Formula & Space group & Case & Functional & Remark & Substitution energy [eV] \\
\hline
BaTiO3 & P21/m & Cs substituting for Ba, 1 in 6 & r2SCAN & - & 5.01 \\
Ti$_3$Cu$_2$O & P4$_1$32 & nickel at the copper position, 1 out of 8 & AM05 & doubtful: it includes the strain energy of another functional's geometry & -0.40 \\
TiPt$_{12}$Sn$_3$ & P4/mmm & gallium at the tin position (site 1 of 2), 1 out of 6 & PET-OMat-S (machine-learned potential) & - & -0.35 \\
SrPtAl$_6$ & P4/mmm & silver at the platinum position, 1 out of 4 & LDA & doubtful: it includes the strain energy of another functional's geometry & 2.43 \\